With r2SCAN, we obtain for Hf4BN3 (Pm-3m) a maximum phonon energy of 86 meV.

Calculations on trigonal Mg2 Mn2 O9 Ta2 (#165) with r2SCAN+U and HSE06 yield a static dielectric constant κ of 14.

Calculations on HoCo2Si2 (I4/mmm) with r2SCAN yield an intraband plasma frequency Ωp of 4.1 eV, an rms Fermi velocity of 0.47 ×10⁶ m/s, a density of states at the Fermi level for both spins of 0.41 per eV per atom, a λ of 0.18, a λtr of 0.20 and an energy below which phonons contribute 50% of the transport coupling constant λtr of 23 meV.

Calculations on double perovskite Ba2LuNbO6 with r2SCAN yield a formation energy per atom of -3.4 eV atom⁻¹.

Calculations on orthorhombic Cr1 Mg1 S4 V1 (#74) with r2SCAN yield a vibrational Helmholtz free energy at 50 K of 45 meV per atom, a vibrational Helmholtz free energy at 100 K of 43 meV per atom, a vibrational Helmholtz free energy at 200 K of 31 meV per atom, a vibrational Helmholtz free energy at 298 K of 10 meV per atom, a vibrational Helmholtz free energy at 600 K of -96 meV per atom and a vibrational Helmholtz free energy at 1000 K of -295 meV per atom.

With r2SCAN, we obtain for tetragonal Br1 H1 Sr1 (#129) a Sr RMS displacement per axis at 298 K of 0.105 Å, a H RMS displacement per axis at 298 K of 0.160 Å and a Br RMS displacement per axis at 298 K of 0.117 Å.

Calculations on monoclinic Nb2 O5 (#11) with r2SCAN and r2SCAN+rVV10 yield a high-frequency relative permittivity of 4.96, an ionic dielectric constant of 15.6, a refractive index n of 2.23, a double refraction of 0.254, a sub-gap reflectivity R of 0.145 and an electronic part of the polarisability (αel) of 11.7 Å³ per formula unit. Experimentally, Nb2 O5 (B, C2/c) has a refractive index of 2.64 (at 632.8 nm).

With r2SCAN + spin-orbit coupling, we obtain for tetragonal ordered Mg0.25Hg0.75Se (#121) (remark: The undoped crystal's own electrons and holes change the coefficient by 10 μV/K or more up to 10¹⁹ per cm³ at 600 K and up to 10²⁰ at 900 K, and the second set's often at heavier doping and lower temperature too. Those values, of which some even have their sign reversed, hang on the gap, and on giving electrons and holes the same relaxation time. r2SCAN usually makes a gap too narrow. HSE06 gives these bands a gap of 0.69 eV) a thermopower S (undoped, a direction, 300 K) of -341 μV/K, a thermopower S (undoped, a direction, 600 K) of -173 μV/K, a thermopower S (undoped, a direction, 900 K) of -124 μV/K, an intrinsic c-axis thermopower at 300 K of -337 μV/K, an intrinsic c-axis thermopower at 600 K of -170 μV/K and an intrinsic c-axis thermopower at 900 K of -121 μV/K.